* C-type yttrium oxide, vacancy–N complex (V_Y–N_O), charge -1, spin 1/2, on the Y site with 6 O at a mean 2.28 Å, about C1 symmetry, nucleus: Y with 5 O at 2.14 to 2.29 Å, 3.48 Å from the atom with the most spin: HSE06 hybrid DFT (remark: this charge is never the stable one; the isotropic part lacks core polarization) ⁸⁹Y HFC principal value (smallest in magnitude) 0.02 MHz, intermediate-magnitude principal value of the ⁸⁹Y hyperfine tensor 0.04 MHz, largest-magnitude principal value of the ⁸⁹Y hyperfine tensor -0.86 MHz
* ferroelectric orthorhombic hafnium oxide, Y–Sr complex (Y_Hf–Sr_Hf), charge 0, spin 1/2, about C1 symmetry, nucleus: Y with 8 O at 2.10 to 2.53 Å, part of the defect, 4.34 Å from the atom with the most spin: HSE06 hybrid DFT (remark: a lower, rearranged state exists; the electron may be partly the host's own; the isotropic part lacks core polarization) ⁸⁹Y HFC principal value (smallest in magnitude) -0.04 MHz, intermediate-magnitude principal value of the ⁸⁹Y hyperfine tensor -0.06 MHz, largest-magnitude principal value of the ⁸⁹Y hyperfine tensor -0.99 MHz